Q: What does harmonic transition-state theory on RPBE//rev-vdW-DF2 give for formation of cyclo[C(CH2CH3)CH2CH2CH2CH]* and H* from cyclo[C(CH2CH3)CH2CH2CH2CH2]* on the CoAl(110) facet with Al/Co termination (remark: no saddle, as the path falls straight to the products)?
A: The log₁₀ of the forward rate constant kf (s⁻¹) at 200 °C is 12.1, the log₁₀ of the forward rate constant kf (s⁻¹) at 300 °C is 12.2, the log₁₀ of the forward rate constant kf (s⁻¹) at 400 °C is 12.3 and the log₁₀(k_−1/s⁻¹), reverse step, per site with θ = 1 for each reacting adsorbate, T = 300 °C is 4.1.

Q: What does ωB97M-V//r2SCAN+rVV10 give for the reaction Zr* + 4 F* + 3 HBr(g) → Zr vacancy + ZrFBr3(g) + 3 HF(g) at a top Zr atom (originally bonded to 6 F) on β-ZrF4 (-111) facet (A = 1.80 nm² per surface cell) (remark: r2SCAN+rVV10 missed its lab check on which materials etch)?
A: The overall reaction energy, normalized per atom removed is 3.38 eV.

Q: What does harmonic transition-state theory on optB88-vdW//rev-vdW-DF2 give for CO_ad → Cad + O_ad on the (211) surface of Rh (remark: the same calculation in rev-vdW-DF2 missed its lab check on barriers)?
A: The log₁₀ of the forward rate constant kf (s⁻¹) at 200 °C is -6.7, the log₁₀ of the forward rate constant kf (s⁻¹) at 300 °C is -3.5, the log₁₀ of the forward rate constant kf (s⁻¹) at 400 °C is -1.2, the log₁₀(k_−1/s⁻¹), reverse step, per site with θ = 1 for each reacting adsorbate, T = 300 °C is 2.2 and the log10 of the reactive sticking coefficient at 300 °C is -1.2.

Task: estimate the ωB97X-D3(BJ) result for gaseous IrCp(CO)⁺ (doublet, cation of: carbonyl(cyclopentadienyl)iridium).
Answer: q_Hirshfeld(Ir) 0.35 e, Cp ligand charge (Hirshfeld) 0.51 e, Hirshfeld charge on the CO ligand 0.14 e, Ir Hirshfeld spin population 0.61, Hirshfeld spin on Cp 0.28 and Hirshfeld spin population of the CO ligand 0.11

Task: estimate the rev-vdW-DF2//r2SCAN+rVV10 result for SF6 adsorbed on low-cristobalite SiO2(101) with a surface Si–CH3 density of 4.9 nm⁻² (intact molecule, surface coverage 0.61 nm^-2) (remark: not checked against measurements).
Answer: E_ads (negative for stable adsorption) -0.17 eV

Q: What does LDA give for TiO2 (anatase, 8 f.u. cell, 2 Si in place of Ti) (one special quasirandom structure, unstressed, C2/m, a ≤ b in the ideal anatase setting, single-domain constant-strain response at 0 K) (remark: the same calculation in r2SCAN+rVV10 missed its lab check)?
A: The minimum eigenvalue of the total (electronic + ionic) dielectric tensor is 21.6, the intermediate principal static dielectric constant is 30.5 and the largest principal component of the total (electronic + ionic) static dielectric tensor is 32.1.

Q: What does r2SCAN give for F-43m GaAs containing 6.9×10²⁰ cm⁻³ of Cd_Ga defects (3.12% of Ga sites) (periodically doped with neutral impurities, r2SCAN cell parameters from before doping, excluding SOC) (remark: the same calculation in HSE06 missed its lab check)?
A: The Moss–Burstein shift from rigid-band doping of the pure host to the same hole concentration is 0.417 eV, the rigid-band m*_opt of the dopant-free host at matched hole concentration is 0.409 mₑ and the unscreened plasma energy of the undoped host in the rigid-band approximation at the same hole concentration is 1.52 eV.

Task: estimate the PBE0-D3(BJ)//ωB97X-D3(BJ) result for the gas-phase dissociative electron attachment e⁻ + InMe2(O2CH) → InMe(O2CH) + CH3⁻ (remark: not checked against measurements).
Answer: 0 K thermochemical threshold energy 2.75 eV

Task: estimate the r2SCAN+rVV10 result for polar Pca2₁ Hf0.5Zr0.5O2 containing Al on 6.25% of cation sites together with compensating O-site vacancies on 1.56% of O sites ((001) film, -3% epitaxial strain, one Hf15Zr15Al2O63 SQS supercell).
Answer: mean Bader charge on Al atoms 2.60 e, mean Bader charge on Hf atoms 2.72 e, mean Bader charge on Zr atoms 2.68 e and mean Bader charge on O atoms -1.37 e

Q: What does r2SCAN+rVV10 give for polar Pca2₁ HfO2 containing Co on 9.38% of cation sites together with compensating O-site vacancies on 4.69% of O sites (zero stress, one Hf29Co3O61 special quasirandom structure (SQS))?
A: The average volume per cation is 32.84 Å^3, the avg. polar displacement of anions vs. ideal fluorite lattice sites is 0.236 Å and the net spin magnetization per simulation cell (FM initial moments) is 9 Bohr magnetons.

Q: What does PBEsol ΔSCF on r2SCAN+rVV10 geometries give for an F atom (bonded to Ru of the surface) of intact adsorbed ClF3 on Ru(0001) surface with a 1/4 ML p(2×2) oxygen adlayer in hcp hollow sites (adsorbate coverage of 0.99 per nm²) (remark: its lab check passed, but had no case like this; partly dissociated, with a bond stretched by over 18%; at best metastable, as a reacted form is lower)?
A: The binding energy of the F 1s photoemission line (zero at the Fermi level, calibrated using one measured line) is 682.78 eV.

Task: estimate the ωB97M-V//ωB97X-D3(BJ) result for the breakup of free SnH2(C2H4)⁻ (a cluster of weakly interacting fragments) into the SnH(C2H4)⁻ anion and neutral H (remark: not checked against measurements).
Answer: fragmentation energy at 0 K 2.08 eV

Task: estimate the rev-vdW-DF2 result for the reaction Al(CH3)2Cl2* → Al(CH3)Cl2* + CH3* on Al-terminated γ-TiAl(110) (remark: this method puts whole depositions too far uphill).
Answer: energy change of the surface reaction, each species adsorbed on its own -0.20 eV

Q: What does PBEsol give for polar orthorhombic (space group No. 29) Hf0.5Zr0.5O2 with Ge on 3.12% of cation sites and uncompensated V_O on 3.12% of the O sublattice (stress-free, one Zr16Hf15GeO62 SQS, monodomain, 1 = long axis, 3 = polarization direction with fluorite as the nonpolar reference) (remark: not checked against measurements)?
A: The elastic stiffness constant C11 is 348 GPa, the elastic stiffness constant C22 is 349 GPa, the elastic stiffness constant C33 is 338 GPa, the elastic stiffness constant C23 is 117 GPa, the elastic stiffness constant C13 is 107 GPa and the elastic stiffness constant C12 is 138 GPa.

Task: estimate the r2SCAN+rVV10 result for a top In atom (originally bonded to 5 O) carrying 2 CF3COO (the surface has 2 H on its O atoms) on bare bixbyite In2O3(111) surface (A = 1.78 nm² per surface cell) (remark: a state may be metastable).
Answer: q_Bader(In) 2.01 e, Σq_Bader over the ligands -1.53 e, outward displacement Δz of the indium atom 0.64 Å, shortest bond distance from the In atom to the surface 2.09 Å and remaining back-bond count of the In atom to the surface 4

Task: estimate the harmonic transition-state theory on optB88-vdW//rev-vdW-DF2 result for RuO4* → RuO3* + O* on Ru-precovered, Al-terminated RuAl(100) (22.3 Ru/nm²) (lateral cell area: 1.07 nm²) (remark: the same calculation in rev-vdW-DF2 missed its lab check on clean surfaces' barriers; the program warned about an electronic state; it may split as it lands; the surface itself rearranges; the layer rearranges into a lower form than its reference; the layer is metastable; may be too fast, as any rise to the separated fragments isn't counted).
Answer: log₁₀ of the forward rate constant kf (s⁻¹) at 200 °C 3.2, log₁₀ of the forward rate constant kf (s⁻¹) at 300 °C 5.0 and log₁₀ of the forward rate constant kf (s⁻¹) at 400 °C 6.3

Q: What does TASK give for a Ga vacancy near the interface of Al2O3 on GaN(0001) (4.2 Å inside GaN from its N-polar (000-1) interface with Al2O3 (interface 2), bonded to 4 N) (remark: one site in one model; the same calculation in HSE06 missed its lab check)?
A: The effective correlation energy U_eff at charge state -1 is 0.37 eV and the effective correlation energy U_eff at charge state -2 is 0.42 eV.

Q: What does HSE06 on r2SCAN geometries give for an In atom (neighbours O at 2.07, 2.09, 2.17, 2.18 and 2.28 Å; nearest metal Ga at 3.01 Å; 4.96 Å from the defect) at an O vacancy (charge +1; the missing O was bonded to 2 Ga and 1 Zn; nearest metals Ga at 1.7 Å, Ga at 1.9 Å, Zn at 2.3 Å, Ga at 3.6 Å and In at 3.8 Å) in a-InGaZnO4 (low density, 4.75 g/cc) (remark: not checked against measurements; a learned potential made the glass; this method's Ga and In couplings were 30 to 70% too small in two measured radicals; the isotropic part lacks core polarization; this form is never the stable one in HSE06)?
A: The isotropic part of the ¹¹⁵In hyperfine tensor is 116 MHz, the smallest-magnitude principal value of the ¹¹⁵In hyperfine tensor is 114 MHz, the principal value of A(¹¹⁵In) with the second-largest magnitude is 114 MHz and the strongest principal hyperfine coupling to the indium-115 nucleus is 120 MHz.

Task: estimate the PBE0-D3(BJ)//ωB97X-D3(BJ) result for the gas-phase dissociation ZnEt(OMe) → Zn(OMe) + C2H5 (remark: not checked against measurements).
Answer: BDE(0 K) 2.82 eV

Q: What does r2SCAN give for hydrogen-occupied oxygen vacancy (one H) in a-In-Ga-Zn-O, metal atomic ratio In:Ga:Zn = 3:1:1 (one H–In bond (1.75 Å) and one H–Zn bond (1.99 Å), first O neighbour of H at 2.41 Å, defect in the -1 charge state) (remark: a learned potential made the glass; this method's wavenumbers just missed their lab check)?
A: The ω_max of H (harmonic) is 1712 cm⁻¹ and the H Bader charge is -0.41 e.

Task: estimate the transition-state theory on r2SCAN+rVV10 result for the reaction Hf-O + H2 → Hf-H + H-O of one molecule with one Hf-O bond in amorphous HfO2 (at one 2 Å bond picked as typical, with the attacked Hf bonded to 5 O, and the leaving O to 4 Hf at angles of 102°, 108° and 123° to the bond) (remark: not checked against measurements; a learned potential made the glass; other bonds change too; may be several orders of magnitude too high; the search is unsure in glasses with a metal; rough, as the saddle's unstable mode wasn't resolved; the attacked bond doesn't fully break; a higher saddle may lie on the way; no tunnelling or back reaction).
Answer: log10 per-bond rate (s⁻¹, equilibrated with 1 bar of gas, 25 °C) -29.6

Q: What does HSE06 ΔSCF on r2SCAN geometries give for antisite silicon on the nitrogen sublattice complexed with an interstitial hydrogen atom (Si_{N}–H_{i}) in β-silicon nitride (charge 0, on the N site with 3 Si at 1.73 to 1.74 Å, atom: Si with 1 H at 1.48 Å and 3 Si at 2.12 to 2.14 Å, part of the defect) (remark: such values missed their lab check; the frozen core may make Si's shifts 10 to 20% too large)?
A: The Si 2p binding energy shift with respect to the pristine bulk is -3.90 eV.

Q: What does optB88-vdW//r2SCAN+rVV10 give for the reaction Mo(cht)(CO)3 → C10H7MoO3* + H* (by C-H scission; Mo(cht)(CO)3 = tricarbonyl(cycloheptatriene)molybdenum) at a full inhibitor layer of (dimethylamino)trimethylsilane (bound by SiMe3(NMe2) → SiC5H14N* + ½ H2; 2.0 per nm²), less one molecule per cell, on clean W(110) surface (slab cell with a surface area of 1.48 nm²) (remark: not checked against measurements; other bonds change too)?
A: The E(adsorbed products) − E(separated reactants) is -5.12 eV.

Q: What does LAK on r2SCAN geometries give for heavily Ge-doped 4H-SiC (P6_3mc) with 6.25% substitution on the C sublattice (3.0×10²¹ cm⁻³) (r2SCAN cell dimensions of the dopant-free crystal, periodic neutral dopants, h site 4-fold coordinated by Si, local point group 3m, spin-orbit effects excluded) (remark: not checked against measurements; another form is close in energy, and other methods may prefer it)?
A: The calculated bandgap from the top of the filled bands to the bottom of the empty bands in the doped cell, on the sampled k-mesh is 0.834 eV.